First-principles data

[DFT-HSE06] rhombohedral Cs₂FeSe₂O₆ [R-3m, rhombohedral]: net moment = 0.36 μB/atom
[r²SCAN+rVV10] trigonal ZrTiWTe₆ [P-31m, trigonal]: volume = 27.9 Å³/atom